DFT results

## TiTeH₂ in R-3m, No. 166
rVV10 results
formation energy: -0.37 eV/atom

## T′-La₂CuO₄, -2% isotropic strain within the (001) plane
HSE06 hybrid DFT results
density of states within about 0.2 eV of the Fermi level: 0.080 states/eV per atom

## LiRb₂TeF in P4/mmm, No. 123
DFT (PBEsol) results
mean electron effective mass: 0.29 m_e

## Hf₂VSSe₅ in P3m1, No. 156
rVV10 results
density of states within about 0.2 eV of the Fermi level: 0.286 states/eV per atom
spin polarisation near the Fermi level: 74.17 %
shear modulus (Hill average): 21.65 GPa
Young's modulus (Hill average): 54.53 GPa
elastic constant C11: 104.4 GPa
elastic constant C12: 31.25 GPa

## BiIn₂LaTe₆ in Cm, No. 8
r2SCAN+D3(BJ) results
formation energy: -0.66 eV/atom

## BaSrZr2O6 in P-6m2
N12-SX results
calculated band gap: 4.89 eV

## Mg₂AuCu in Fm-3m, No. 225
r2SCAN+SOC results
volume: 16.2 Å³/atom

## antifluorite Li₂O, uniaxial [001] strain of +3%
r2SCAN+D4 results
energy relative to the unstrained cell: 4.723 meV/atom
uniaxial stress, positive in tension: 6.345 GPa

## SbTe₂ in C2/m, No. 12
HSE12s results
density of states within about 0.2 eV of the Fermi level: 0.390 states/eV per atom

## V4TiO8 in C2/m, on the lattice of Al4TiO8
DFT (PBEsol) results
density of states within about 0.4 eV of the Fermi level: 0.589 states/eV per atom
spin polarisation near the Fermi level: 77.10 %
largest spin moment on one atom: 1.583 μB

## LaTiPd₂Zn in I-4m2, No. 119
OFR2 results
calculated band gap: 0.00 eV

## TiSi in Cmcm, No. 63
rMS-RPBEl results
volume: 14.9 Å³/atom